First-principles data

- ZnYGaSe2STe [P1]: PBEsol crystal density 4.944 g cm⁻³, mean nearest-neighbour distance 2.418 Å, length of lattice vector a 6.035 Å, b 6.249 Å, c-axis lattice parameter 6.301 Å, average nearest-neighbor distance at the 4-coordinate Y site 2.837 Å
- Ni₂PtFe₃ [Cmmm, no. 65]: PBEsol B0 222 GPa
- SnInBaH [P3m1, no. 156]: PBE0+SOC calculated energy band gap 1.28 eV
- Cr₂Zr [Fd3̄m, no. 227], on the lattice of NbCr2: OFR2 magnetic moment per atom 0.00 Bohr magnetons per atom
- In3Bi2 [P-3m1]: HSE03 mean atomic volume 32.8 Å³ per atom
- Co₂SrGe₂ [I4/mmm, no. 139]: HSEsol mean atomic volume 16.7 Å³ per atom
- SnCdBa [P6₃mc, no. 186]: PBEsol crystal density 6.578 g cm⁻³, mean nearest-neighbour distance 3.133 Å, length of lattice vector a 5.065 Å, average nearest-neighbor distance at the 14-coordinate Ba site 3.688 Å
- Ni₈Nb [I4/mmm, no. 139]: MACE-MPA-0 (machine-learned potential) formation energy -0.13 eV per atom
- PbAgSeF [P4/nmm, no. 129], -1.5% biaxial strain in the (001) plane: r2SCAN (remark: without LO-TO splitting) maximum zone-center phonon frequency (no LO-TO splitting) 259 cm⁻¹
- TaZr₄HfN₆ [P3m1, no. 156]: HSE06 density of electronic states g(E) within roughly 0.4 eV on either side of the Fermi level 0.235 states/eV per atom
- InPd₂Cu [Fm3̄m, no. 225]: HISS (remark: without LO-TO splitting) maximum zone-center phonon frequency (no LO-TO splitting) 185 cm⁻¹
- InMnCo₂ [Fm3̄m, no. 225]: r2SCAN+rVV10 formation energy -0.01 eV per atom